Calculated properties

We ran GGA-PBEsol on VTaSi6C8 in No. 6 (+3% strain applied along the [100] axis) and found that its mean atomic volume is 11 Å^3/atom.